{"formula": "InGaZnO₄ quenched into the amorphous state at 270 K ps⁻¹", "case": "In atom (bonded to 6 O at 2.04 to 2.56 Å), quenched, defect-free, sample ID 2", "xc": "r²SCAN", "remark": "such values missed their lab check, which had only other elements; a learned potential made the glass", "indium-115 quadrupolar coupling C_Q [MHz]": -338, "electric-field-gradient (EFG) asymmetry η": 0.43}